We ran DD-PBE0 on HSE06 geometries on v_O-Mg_In in c-indium sesquioxide (charge +2, spin 1/2, on the In site with 6 O at a mean 2.19 Å, about C1 symmetry, nucleus: In with 6 O at 2.12 to 2.36 Å, 4.62 Å from the atom with the most spin) (remark: the isotropic part lacks core polarization) and found that its A_iso(¹¹⁵In) is -115 MHz and its b(¹¹⁵In) (A∥ = a + 2b) is 3.38 MHz.